First-principles data

r²SCAN with half a core hole predicts that the mean spectrum of 8 random O atoms in amorphous InGaZnO4 with a low mass density of 4.75 g cm⁻³ (no defects, quench #2, broadening = 1 eV, energy calibrated to expt. ZnO peak) (remark: not checked against measurements; a learned potential made the glass) has a peak cross-section of the O K-edge absorption (the only peak) of 1.06 Mb.

RPBE + Boltzmann transport with electron-phonon scattering gives CrB-type scandium monosilicide (unit cell chosen so that c < a < b) (remark: the same calculation in r2SCAN missed its lab check on Hall coefficients for a constant mean free path; so anisotropic that a polycrystal's value can lie far from the mean) an ordinary weak-field Hall coefficient at 295 K (negative if electron-like) (field along a) of 0.454 ×10⁻¹⁰ m³/C, an ordinary weak-field Hall coefficient at 295 K (negative if electron-like) (field along b) of 2.29 ×10⁻¹⁰ m³/C, an ordinary weak-field Hall coefficient at 295 K (negative if electron-like) (field along c) of 9.65 ×10⁻¹⁰ m³/C, an ordinary weak-field Hall coefficient at 295 K (negative if electron-like) (averaged over directions) of 4.13 ×10⁻¹⁰ m³/C and a phonon-limited Hall mobility at 295 K (from the means over directions) of 22 cm²/(V s).

PBE0-D3(BJ)//ωB97X-D3(BJ) gives the gas-phase formation of GeCl3SiH3 and HCl from GeCl4 and SiH4 by silylation (remark: not checked against measurements) an activation enthalpy at 298 K (from separated reactants, singlet path) of 214.3 kJ/mol.

r²SCAN on HSE06 geometries predicts that N on O's site next to N on O's site in monoclinic HfO2 (space group P21/c) (charge +2, spin 1, on the O site with 3 Hf at a mean 2.08 Å and the O site with 3 Hf at a mean 2.08 Å, about C1 symmetry, nucleus: N with 1 N at 1.27 Å and 2 Hf at 2.22 to 2.26 Å, part of the defect and with the most spin) has a net spin on the atom (in its Voronoi cell) of 0.845 electrons.

r²SCAN+rVV10 predicts that the reaction H* + H* → H2(g) (recombinative desorption) at the two atoms of one dimer (Si-H and Ge-H) on otherwise clean Si0.5Ge0.5(001)(2×1) of an unrelaxed epilayer lattice-locked to silicon, −2.0% biaxial strain (slab model with a 2.36 nm² lateral cell) (remark: one random arrangement of the alloy; other bonds change too; the reference surface relaxed to a lower form; the surface rearranged as it relaxed) has a zero-point correction to the activation barrier of -0.09 eV and a zero-point correction to the reaction energy (to the separated products) of -0.15 eV.

RPBE//rev-vdW-DF2 gives scission of surface-bound COOH into surface-bound CO and OH on Ru(10-11) an activation barrier from the adsorbed reactant of 0.36 eV.

rev-vdW-DF2 gives NO* → N* + O* on Si-terminated CoSi2(111) a N-O distance in the transition state (breaking bond) of 1.69 Å, a magnitude of the transition state's imaginary frequency (rigid slab) of 355 cm-1, a net Bader charge on the adsorbate in the transition state of -1.94 e and a zero-point correction to the forward barrier of -0.05 eV.

RPBE//rev-vdW-DF2 gives hydrogen adatom layer on the silicon-terminated NiSi2(111) surface (slab area 1.15 × 10⁻¹⁴ cm² per cell) (remark: not checked against measurements; the surface itself rearranges) a mean formation energy per adsorbate (15.6 per nm², against H2(g)) of 0.05 eV, a mean formation energy per adsorbate (18.2 per nm², against H2(g)) of 0.10 eV and a mean formation energy per adsorbate (23.4 per nm², against H2(g)) of 0.20 eV.

r²SCAN+rVV10 predicts that the reaction P-O + HF → P-F + H-O of one molecule with one P-O bond in phosphosilicate glass with one P to eight Si (modelled as Si32P4O74) (at one 1.57 Å bond picked as typical, with the attacked P bonded to 4 O, and the leaving O to 1 P and 1 Si at an angle of 132° to the bond, with the molecule beside it, before it reacts) (remark: the glass is a bond-switching model) has a Bader charge of the attacked P of 3.78 e, a Bader charge of the leaving O of -1.59 e, a Bader charge of the molecule's F of -0.82 e and a Bader charge of the transferred H of 0.75 e.

PBEsol with spin–orbit coupling + Landauer transport predicts that the B-doped Σ9 (114)[1-10] symmetric tilt grain boundary in bcc W (at interstitial sites, 4.69 atoms nm⁻² of solute) (remark: the same calculation in r2SCAN missed its lab check on pure metals' clean boundaries; the functionals differ widely on the added resistance; may not be converged) has a specific resistance added to the clean boundary's of -0.020 fΩ m², a specific resistance of 1.58 fΩ m², a mean electron reflection probability of 56.0 % and a Landauer conductance per area of 0.3546 ×10¹⁵ S/m².

rev-vdW-DF2 gives the band of the symmetric As-H stretch of AsH2 bonded to Ge (one mode per cell) at the reacting site after the step AsH3(g) → AsH2* + H* (at the two atoms of one dimer (bare Ge and bare Ge)) on otherwise H-terminated Si(001)-2×1 (computational cell 2.4 nm² in area) (remark: not checked against measurements; the product may have lower forms) an infrared intensity (per cell, field normal to the surface) of 0.0 km/mol.

scalar-relativistic Hartree-Fock gives the Mg–Sr pair (neutral atoms, isolated) (lowest state found, E(AB) − E(A) − E(B)) (remark: not checked against measurements) an interaction energy (0.5 Å apart) of 965.7 eV, an interaction energy (0.6 Å apart) of 553.4 eV, an interaction energy (0.7 Å apart) of 328.5 eV, an interaction energy (0.8 Å apart) of 209.2 eV, an interaction energy (0.9 Å apart) of 142.1 eV and an interaction energy (1 Å apart) of 100.6 eV.

PBE0-D3(BJ)//ωB97X-D3(BJ) predicts that the gas-phase ion-pair formation e⁻ + GeMe2I → GeMe2⁺ + I⁻ + e⁻ (remark: not checked against measurements) has a thermochemical threshold energy at 0 K of 6.85 eV.

ωB97M-V/SMD//B3LYP-D4 with no outer waters gives the [AlCl(OH)(H2O)4]⁺ cation in water (octahedral structure, 2S + 1 = 1) a Wiberg bond order from Al to Cl of 0.65, a Wiberg bond order from Al to hydroxide of 0.59, a lowest Wiberg bond order from Al to water of 0.31 and a highest Wiberg bond order from Al to water of 0.33.

LDA on r²SCAN+rVV10 geometries predicts that a (001)-oriented SrIrO3/P4mm-KNbO3/SrIrO3 heterostructure with SrO-terminated electrodes under short-circuit boundary conditions (17 cation layers, NbO2-terminated, cubic perovskite SrIrO3 strained to match the film, abrupt interfaces, single domain) (remark: the same calculation in HSE06 missed its lab check; sensitive to the k-mesh; carriers spilled into the film in r2SCAN+rVV10, so barriers and fields reflect a pinned band edge, not the interface) has an electron barrier (interface that the polarization points away from) of -0.04 eV, an electron barrier (interface that the polarization points toward) of -0.50 eV, a hole barrier (interface that the polarization points away from) of 1.56 eV and a hole barrier (interface that the polarization points toward) of 2.01 eV.

LAK ΔSCF on r²SCAN geometries gives an O atom (of a hydroxyl; neighbours Ga at 1.94 Å (which has 5 O), In at 2.33 Å (6 O), In at 2.62 Å (4 O); H at 1.012 Å; 1.01 Å from the defect) at interstitial H (charge -1; as a hydroxyl; nearest metals Ga at 2.4 Å, In at 2.5 Å, Ga at 2.6 Å, In at 2.6 Å and In at 2.7 Å) in non-crystalline In-Ga oxide of metal composition In:Ga = 2:1 (remark: a learned potential made the glass; metals trap two of the electrons, and in HSE06 such forms are almost never as stable as charge +1; without the cell's charged background, about 0.2 eV higher per unit of positive charge) a core-level O 1s binding-energy shift (relative to its element's mean in the defect-free film) of 0.56 eV.

RPBE//rev-vdW-DF2 gives the reaction NH3* + Br* → NH2* + HBr* on Si-terminated TiSi(210) (axes b < c < a) (remark: not checked against measurements) a reaction energy (each species adsorbed separately) of 1.58 eV.

r²SCAN+rVV10 gives germanium-doped rocksalt AlN, dopant site fraction 6.25%, compensating cation-vacancy site fraction 2.08% (cell and ions relaxed to zero stress, single Al44Ge3N48 SQS cell) a volume per cation site of 16.52 Å³.

LAK on r²SCAN geometries gives an In atom (bonded to 5 O; 2.65 Å from the defect) at interstitial H (charge -1; as a hydroxyl; nearest metals In at 2.6 Å, In at 2.7 Å, In at 2.7 Å, In at 3.2 Å and In at 3.2 Å) in amorphous In2O3 (remark: such values missed their lab check, which had only other elements; a learned potential made the glass; it may ionize in a larger cell; metals trap two of the electrons, and in HSE06 such forms are almost never as stable as charge +1; includes a lasting rearrangement of the glass) a quadrupole coupling C_Q of ¹¹⁵In of -306 MHz.

HISS gives a near-interface Si dangling bond with three Si back-bonds at SiO2/Si(001) in model 3 (0.8 Å into the Si from interface 2, total charge +1, reaction: Si-H + H on an anion → bare Si + H2) (remark: one path at one site in one model; the H2 is bound to the site; the same calculation in HSE06 missed its lab check) a reverse barrier of 0.31 eV.

a mean-field microkinetic model on RPBE//rev-vdW-DF2 (worse than guessing on published processes) predicts that AB-type thermal ALD of Ir on Ir(111) (A = Ir(EtCp)(CO)2, B = NH3) (doses: 10 Pa for 2 s then 100 Pa for 10 s, with 5 s purges) (remark: this model missed its lab check; the precursor already loosens a ligand as it lands; the model has no sink for the precursor's carbon, so any that stays limits growth; no growth of Ir; that may be false, as this functional puts deposition too far uphill) has a net Ir growth per cycle (100 °C) of 0.00 atoms/nm².

PBE0-D3(BJ)//ωB97X-D3(BJ) predicts that the gas-phase electron-impact dissociative ionization e + RuO(OH)2 → Ru(OH)2⁺ + O + 2e (remark: not checked against measurements; a ground state's spin is unsure) has a thermochemical threshold energy at 0 K of 13.19 eV.

GGA-PBEsol gives anatase-type TiO2 doped with 1 Ti-site La and 1 O-site F per 8 formula units (lowest in energy of the arrangements tried, cell shape and volume relaxed, space group P1, parent anatase cell axes with a ≤ b) (remark: not checked against measurements; functionals give different space groups; includes local shifts around the defects) a mean polar displacement of Ti along a of 0.027 Å, a mean polar displacement of Ti along b of 0.009 Å and a mean polar displacement of Ti along c of 0.066 Å.

DFT-LDA gives the antipolar o-phase of Hf0.5Zr0.5O2 with space group P 2_1/b 2_1/c 2_1/a (Pbca) (epitaxially strained to the (001) plane of the polar phase at +2% biaxial strain, in its own lowest-energy orientation, single Hf16Zr16O64 SQS) (remark: not checked against measurements) a shortest edge of the pseudocubic cell of 4.886 Å, a middle edge of the pseudocubic cell of 5.097 Å and a longest edge of the pseudocubic cell of 5.302 Å.